compound  symmetry  system  theory  remark  result
LiBrF4  I-4  -  r2SCAN  -  static dielectric constant 4.9
Ni4N  Pm-3m  -1.2% biaxial strain in the (001) plane  WC  -  DOS near EF (about ±0.2 eV) 1.634 states/eV per atom; spin polarization ratio near the Fermi energy -41.20 %; largest single-site spin moment (m_max) 0.630 μ_B; strain energy per atom 4.484 meV per atom; mean in-plane stress (negative in compression) -5.829 GPa
InAlS₃  R32  -  PBEsol  -  Debye temperature (elastic) 371.2 K
TaMo₂CrO₆  R3  -  MS1  -  calculated energy gap 0.00 eV
MgHg2Zn2Se5  I-4m2  -  rVV10  -  heat of formation -0.56 eV/atom
NbWCN  Pmn21  -  r2SCAN  -  DOS near EF (about ±0.2 eV) 0.111 states/eV per atom
SnZrSe₃Te  P3m1  -  HSE06  doubtful: it includes the strain energy of another functional's geometry  heat of formation -0.84 eV/atom
GaAl2As2Sb  Cm  -  r2SCAN  without LO-TO splitting  highest phonon wavenumber at q = 0 (without LO–TO splitting) 355 cm-1